Formula  Space group  System  experiment  Functional  Remark  Result
triclinic Cl2NbSe2  No. 2  sheet, 1 layer  -  HSE06+D3  -  electron affinity 3.75 eV
scheelite-type O4VY  -  Ni dopant on a vanadium site, 10% Ni  undoped O4VY (I41/amd): optical gap 4.0 eV (absorption edge, approximate)  DSH  doubtful: the cells may be in different spin or electronic states, so their differences needn't come from the stated change  calculated largest gap near E_F 3.550 eV; calculated occupied-unoccupied gap 1.608 eV; net magnetic moment of the simulation cell (spin only) 3 Bohr magnetons; largest on-site spin moment 1.995 Bohr magnetons
rhombohedral Ag2Br6Tc  No. 148  -  -  r2SCAN+rVV10  -  average volume per atom 25.9 A^3/atom
CdZnO2  Pna21  (100) surface, 8.8 Å film  -  hybrid DFT (HSE06)  -  calculated band-gap energy 1.88 eV
MnP-type AsMo  No. 62  -  -  optB88-vdW  -  density of states within about 0.4 eV of the Fermi energy 0.704 states/eV per atom
monoclinic As3Pd2Sr3  No. 11  neutral vacant Sr site (9-fold site), 32-atom cell  -  DFT (PBEsol)  -  density of states within about 0.4 eV of the Fermi energy 0.443 states/eV per atom
ε-FeSi  No. 198  Ru dopant on a Si site, 1 in 16  -  DFT (PBEsol)  doubtful  substitution energy E_sub 2.62 eV
monoclinic CdHg11S12  No. 6  -  -  MS0  doubtful: it includes the strain energy of another functional's geometry  E_mix (ref. CdS and HgS, both R3m) 0.855 meV atom⁻¹